{"compound": "Ti4ReOs3", "space_group": "Im-3m, no. 229", "method": "r²SCAN", "room-temperature resistivity [μΩ·cm]": 7}
{"compound": "Li2PdH2", "space_group": "I4/mmm", "method": "r²SCAN", "room-temperature resistivity [μΩ·cm]": 11}
{"compound": "Na3MgP", "space_group": "P4/nmm, no. 129", "method": "PBEsol", "room-temperature resistivity [μΩ·cm]": 15}
{"compound": "LiC6", "space_group": "P63/mmc, no. 194", "method": "r²SCAN", "room-temperature resistivity [μΩ·cm]": 4, "experimental value": "LiC6 (P6/mmm): resistivity 55.6 μΩ cm (along c, 300 K, stage 1)"}
{"compound": "ScTi2B4C", "space_group": "R-3m, no. 166", "method": "r²SCAN", "room-temperature resistivity [μΩ·cm]": 13}
{"compound": "PdGa", "space_group": "P213, no. 198", "method": "r²SCAN", "room-temperature resistivity [μΩ·cm]": 14}
{"compound": "Tc3N", "space_group": "P-6m2", "method": "r²SCAN", "room-temperature resistivity [μΩ·cm]": 17}
{"compound": "Ti7NbN8", "space_group": "Fm-3m, no. 225", "method": "r²SCAN", "room-temperature resistivity [μΩ·cm]": 27}
{"compound": "ScZr2C3", "space_group": "P-3m1, no. 164", "method": "r²SCAN", "room-temperature resistivity [μΩ·cm]": 10}
{"compound": "DyCuAu", "space_group": "I4mm, no. 107", "method": "PBEsol", "room-temperature resistivity [μΩ·cm]": 14}
{"compound": "NbBi", "space_group": "P4/nmm", "method": "r²SCAN", "room-temperature resistivity [μΩ·cm]": 47}
{"compound": "IrGe", "space_group": "Pnma, no. 62", "method": "r²SCAN", "room-temperature resistivity [μΩ·cm]": 34}
{"compound": "Lu3HfCu4Sn4", "space_group": "P-43m", "method": "r²SCAN", "room-temperature resistivity [μΩ·cm]": 20}
{"compound": "LiMg2Ag", "space_group": "Fm-3m, no. 225", "method": "r²SCAN", "room-temperature resistivity [μΩ·cm]": 5}
{"compound": "SrC6F", "space_group": "P-6m2", "method": "PBEsol", "room-temperature resistivity [μΩ·cm]": 7}
{"compound": "TiNbB4", "space_group": "Cmcm, no. 63", "method": "r²SCAN", "room-temperature resistivity [μΩ·cm]": 6}